Formula & Space group & System & Functional & Energy relative to the R3m order with 29% unlike pairs [meV/atom] \\
\hline
Zn$_7$S$_4$Se$_3$ & R3m, #160 & R3m ordering, 43% unlike pairs & Stillinger-Weber (force field) & 1.169 \\